Calculations on PtVO4 (I41md) (temperature: 300, mass of: Pt, mass: 50.9) with Boltzmann equation in r2SCAN+U, with Pt's mass set to 50.9 (remark: without scattering by spins) yield a directionally averaged κ_L at room temperature from the r2SCAN+U phonon BTE with one element's mass altered of 24.84 W/(m K), a phonon thermal conductivity κ_ph in the best heat-conducting direction at room temperature with the mass of one atomic species altered (Boltzmann transport, r2SCAN with a Hubbard U correction) of 32.86 W/(m K), a lattice thermal conductivity along the least conductive direction at room temperature (BTE, r2SCAN+U, atomic mass of one element modified) of 20.83 W/(m K), a ratio of κ_ph in the most conductive direction to that in the least conductive at room temperature with one element assigned a different mass (BTE, r2SCAN with Hubbard U) of 1.58, a directionally averaged lattice thermal conductivity of the isotopically pure crystal at room temperature from the Boltzmann transport equation using r²SCAN+U, with an altered atomic mass for one element of 24.87 W/(m K) and an a-axis lattice thermal conductivity at room temperature (BTE, r2SCAN+U, atomic mass of one element modified) of 20.83 W/(m K).
With DFT (r2SCAN), we obtain for Ta3Si2 (P4/mbm) an imaginary part of the interband dielectric function averaged over 800–2500 nm of 38.4, a mean absorption cross section per unit volume of a small sphere in water at wavelengths from 700 to 1350 nm of 4.7 μm² per μm³ and a mean absorption cross section per unit volume of a small sphere in water at wavelengths from 400 to 700 nm of 14.2 μm² per μm³.
With r2SCAN+rVV10, we obtain for orthorhombic ScCuIn₂ (Cmcm, No. 63) a ρ of 7.22 g/cm³, a formation energy with respect to competing phases of 60 meV/atom, a cohesive energy of the solid of 3.75 eV atom⁻¹ and a density of states at the Fermi energy of 0.44 per eV per atom.
With hybrid DFT (HSE06), we obtain for pyrite-type ZnSe₂ a calculated bandgap of 1.7 eV.
Calculations on orthorhombic Ti₂NbO (Cmmm, No. 65) with linear response in r2SCAN yield an electron-phonon coupling constant λ of 0.26.
With hybrid DFT (HSE06), we obtain for trigonal Y₂ScN₃ (P-3m1, No. 164) a ΔE_f of -1.8 eV atom⁻¹.
With PBEsol against the same mixture relaxed again, we obtain for rhombohedral In₃Se₄ (R-3m, No. 166) (compare: mixture) an energy above the competing phase assemblage at the GGA-PBEsol level of -8 meV/atom.
With Meep, on r2SCAN, we obtain for cubic IrAg₇ (Fm-3m, No. 225) an extinction ratio of the wire grid at 365 nm of 19.3 dB and a WGP transmittance at 365 nm of 64 %.
With r2SCAN+rVV10, we obtain for a 2H-AlN(11-20) slab a surface energy σ of 2.7 J/m².
Calculations on monoclinic AgAsO₄ (C2/c, No. 15) with r2SCAN+rVV10 yield a calculated bandgap of 1.6 eV.
Calculations on SmPdGa (Pnma) with DFT (r2SCAN) yield a ΔE_f of -0.9 eV atom⁻¹.
With a photodiode's simulation (drift-diffusion, with HSE06's gap and AMSET on r2SCAN's bands), we obtain for AgCu2PS4 (Pmn21) a photodiode cut-off frequency of 10.32 GHz, a product of 3 dB bandwidth and QE of 10.32 GHz, a saturation photocurrent per unit area of 494.0 A/cm² and a quantum efficiency η at λ = 193 nm of 100 %.
With DFT (r2SCAN), we obtain for tetragonal KNaGdNbO₅ (P4/nmm, No. 129) a ρ of 4.95 g/cm³, a formation energy with respect to competing phases of -7 meV/atom and a cohesive energy of the solid of 5.86 eV atom⁻¹.
With DFT (r2SCAN), we obtain for cubic Fe₇Ni (Im-3m, No. 229) a ρ of 8.08 g/cm³, a formation energy with respect to competing phases of 2 meV/atom, a cohesive energy of the solid of 4.71 eV atom⁻¹ and a density of states at the Fermi energy of 0.29 per eV per atom.
Calculations on 1T-SnSe2 (P-3m1) with AMSET without the carriers' screening of phonons (r2SCAN's bands fitted to HSE06's, with spin-orbit coupling) yield an AMSET-predicted Seebeck coefficient α at 900 K for 10¹⁹ cm⁻³ electron doping of -432 μV/K, an electron POP scattering rate at 900 K (undoped crystal) of 161.5 per ps, a ratio of POP to total scattering rate for electrons in the pristine crystal at T = 900 K of 83 % and an electrical conductivity σ calculated with AMSET for 10¹⁹ cm⁻³ electron doping at 900 K of 41 S/cm.
With DFT (r2SCAN), we obtain for HfZr2C3 (P-3m1) a ρ of 8.53 g/cm³, a formation energy with respect to competing phases of 3 meV/atom, a cohesive energy of the solid of 7.79 eV atom⁻¹ and a density of states at the Fermi energy of 0.13 per eV per atom.